{"compound": "Mg6SbAsN2", "space_group": "#225", "method": "a search for surface states (r2SCAN+rVV10)", "computed surface electronic gap from a semilocal exchange-correlation functional [eV]": 1.25}
{"compound": "InTaN2", "space_group": "#129", "method": "HSE06", "computed bandgap energy [eV]": 0.00}
{"compound": "Zn4NiS5", "space_group": "I-4", "system": "(210) surface", "method": "r²SCAN", "remark": "on (210), next to Ni and S", "r2SCAN H2(g) dissociative chemisorption barrier [eV]": 1.16, "r2SCAN E_act for H2_ads dissociation [eV]": 1.22, "r2SCAN transition-state energy for H2 dissociation [eV]": 1.16, "r2SCAN final-state (FS) energy of H2 split into neighbouring adsorbates [eV]": 0.85}
{"compound": "Ba2CdAs2", "space_group": "#62", "method": "r²SCAN", "rigidity modulus [GPa]": 21, "Young's modulus (Y) [GPa]": 53}